- HfSi2O6 (space group C222, No. 21), at p = 4 GPa: PBEsol (remark: doubtful) hole effective mass (harmonic mean over directions) 1.880 m_0
- CaCdZn6S8 (space group P-42m): PBE hole effective mass (harmonic mean over directions) 0.508 m_0, GH 21.46 GPa, VRH Young's modulus 57.70 GPa, elastic constant C11 82.01 GPa, elastic constant C12 51.99 GPa
- Ca2HfZrO6 (space group P4/mmm, No. 123): r2SCAN (remark: doubtful) hole effective mass (harmonic mean over directions) 1.319 m_0
- MgY2Te4 (space group P-6m2, No. 187), +2% (0001) biaxial strain, out-of-plane dimension fixed: r2SCAN hole effective mass (harmonic mean over directions) 0.796 m_0, strain energy per atom 7.181 meV/atom, mean biaxial stress (tension positive) 1.366 GPa